Simulation summary

Calculations on rhombohedral ReMgO3 in R3c with r²SCAN yield a magnetic moment of 0.00 μ_B/atom.
Calculations on orthorhombic La2Sr3Sb4 in P2_12_12_1 with r²SCAN yield a magnetic moment of 0.00 μ_B/atom.